Calculated properties

When a 2-fold supercell of the Σ5(210) grain boundary in copper with sulfur replacing the host atom at the small-volume site is calculated with r²SCAN (VASP, on a learned potential's structure, cutoff ev: 450, grain ang: 13.5, mesh ang: 32, relaxed ang: 9.5), the segregation energy per defect is -1.07 eV and the boundary energy is 0.41 J/m².
We ran r²SCAN on the Se-on-Si substitution with 4 Ti and 1 Si neighbours in the film of the a-Ti$_{0.50}$Si$_{0.50}$-on-Si contact (site 1, sample 1) and found that its volume added by the dopant is 1.24 Å³, its energy left once the dopant is taken out is 0.00044 eV and its volume change left once the dopant is taken out, in size is 0.016 Å³.